[PBE] Lu (P63/mmc), (10-10) surface: work function = 3.45 eV [experiment: Lu (hcp, P63/mmc): work function 3.3 eV]
[r2SCAN] AlNi2Mg3La3(10-10) surface (No. 189), spin-restricted: work function = 2.62 eV
[r²SCAN+rVV10] NiGe2(110) surface (No. 225), spin-restricted: work function = 4.72 eV
[r2SCAN] Zr2Ir6Pt7Al5 (P4/mmm), (113) surface: work function = 4.63 eV
[r2SCAN] RaYPt2 (Pmmn), (001) surface: work function = 1.78 eV
[r2SCAN] La2ON(112) surface (No. 141): work function = 2.95 eV
[PBE] PtCs(10-10) surface (No. 194): work function = 1.56 eV
[r2SCAN] Mo2ZrCdS6(0001) surface (No. 176): work function = 4.83 eV
[PBE] γ-TiCu (P4/nmm), (110) surface: work function = 4.33 eV
[r²SCAN+rVV10] ThCaSi2(001) surface (No. 59): work function = 2.20 eV
[r²SCAN+rVV10] Pt3Sr2Ba(010) surface (No. 63): work function = 2.12 eV
[r2SCAN] Ba5NiCuAg3 (Cmc21), (010) surface, no spin: work function = 2.17 eV